Calculated properties

PBEsol on HSE06 bands+SOC run on HfO2 [P4_2/nmc, no. 137], hole transport (remark: The mobility isn't shown to be converged with the carriers' mesh of wavevectors; Its two meshes differ by a factor of 1.5 or more, so the mobility and what follows from it may be far off; At their thermal speed the carriers would travel less than 0.5 nm between collisions, so transport in bands, which the calculation assumes, doesn't hold) finished: conductivity effective mass along a at 300 K = 1.8 m0, m*_cond (∥ c, 300 K) = 2.5 m0